Computed values

Calculations on AlAs0.9375Sb0.0625/GaAs0.875Sb0.125 on GaAs(001) with HSE06 + SOC yield a conduction band lineup (GaAs0.875Sb0.125 measured from AlAs0.9375Sb0.0625) of -0.087 eV, a valence band lineup (AlAs0.9375Sb0.0625 measured from GaAs0.875Sb0.125) of -0.634 eV, a computed Eg(AlAs0.9375Sb0.0625) of 1.778 eV and a computed Eg(GaAs0.875Sb0.125) of 1.057 eV.